Ca1 Mg2 Pd1 (Cmcm) | r2SCAN | stiffness coefficient c44: 20.9 GPa | stiffness coefficient c55: 29.6 GPa | stiffness coefficient c66: 27.0 GPa
Dy1 K3 O8 V2 (P-3m1) | r2SCAN | effective mass of conduction electrons within the a–b plane: 1.4 m₀ | electron effective mass along the c axis: 3.6 m₀
Ba2 Fe1 In1 O6 (Fm-3m) | r²SCAN+U | unscreened plasma energy of the conduction electrons: 1.88 eV | solar absorptivity of the opaque material: 70 % | visible transmittance T_vis at a film thickness of 10 nm: 80 % | avg. Im ε_inter for λ from 800 to 2500 nm: 9.6
Am1 Br3 O1 (C2/m) | r²SCAN+rVV10 | average volume per atom: 27.2 Å^3/atom
Li2 Na2 O4 Pd1 (C2/m) | r²SCAN shifted to the HSE06 gap | RI at 589 nm (12° from the c axis): 2.14 | principal refractive index at 589 nm (14° from a): 2.34 | refractive index n along [010] at λ = 589 nm: 2.41
Ga4 Ir2 La1 Y1 (Amm2) | r2SCAN | ε2^inter(0.5 eV): 59 | ε2^inter(0.75 eV): 27 | ε2^inter(1 eV): 30 | ε2^inter(1.25 eV): 25 | ε2^inter(1.5 eV): 23 | ε2^inter(2 eV): 20
Ge5 Mn12 (R32) | r2SCAN | dNN(Mn–Ge): 2.46 Å | shortest Mn–Mn distance: 2.66 Å
FeNi6Pt12 (R-3) | r2SCAN | D(EF): 0.91 per eV per atom
As2 Nb2 V3 (C2/m) | r2SCAN | incompressibility: 185 GPa
Ca2 Cu2 Hf1 S5 (C2/m) | r2SCAN | density-of-states mass of conduction electrons: 0.67 m₀ | CB effective density of states at 300 K: 1.4e+19 cm^-3 | splitting between the lowest and second-lowest conduction bands: 1.66 eV | effective mass of holes: 0.91 m₀ | mh* (DOS): 1.1 m₀ | effective DOS Nv (T = 300 K): 3e+19 cm^-3
BaMgZnIn2 (I-4m2) | r2SCAN | indium 5p occupation number per atom: 3.2 | occupied In 5p band center relative to the Fermi level: -1.74 eV
Cu3 F5 O1 (P-1) | r2SCAN | ΔHf: -1.55 eV/atom
Ba2Pd4Ga3Si (P-4m2) | r2SCAN | Ba 5d partial density of states at the Fermi level per eV per Ba atom: 0.53 | Pd 4d partial density of states at the Fermi level per eV per Pd atom: 0.25 | Ga 4s partial density of states at the Fermi level per eV per Ga atom: 0.073 | Ga 4p partial density of states at the Fermi level per eV per Ga atom: 0.61 | Si 3p partial density of states at the Fermi level per eV per Si atom: 0.76
BaY4Ag5 (P4/mmm) | r2SCAN | average Bader charge of Ba: 1.05 e | average Bader charge of Y: 1.60 e | average Bader charge of Ag: -1.49 e
As2 Be2 Ra1 (I4/mmm) | r2SCAN | mean atoms-in-molecules (AIM) basin volume for Ra: 28.9 Å³ | mean atoms-in-molecules (AIM) basin volume for Be: 2.8 Å³ | mean atoms-in-molecules (AIM) basin volume for As: 34.4 Å³
Co3 F8 Ni1 (P1) | r²SCAN+U | shear modulus: 19.2 GPa | modulus of elasticity: 53.4 GPa | Poisson's ratio: 0.39 | mass density: 3.94 g/cc | B: 82.6 GPa | universal anisotropy index (5G_V/GR + KV/KR − 6): 3.9